Calculated properties

crystal & symmetry & case & theory & remark & imaginary part of the refractive index at 589 nm \\
\hline
Mg$_2$GeO$_4$ & C2/m, no. 12 & fixed Mg$_2$SnO$_4$ cell & DFT (r2SCAN) & - & 0.000 \\
Ca$_3$Ga$_3$Sn$_2$VO$_{14}$ & P321, no. 150 & fixed Ca$_3$Al$_3$Sn$_2$VO$_{14}$ cell & hybrid DFT (HSE06) & doubtful & 0.000 \\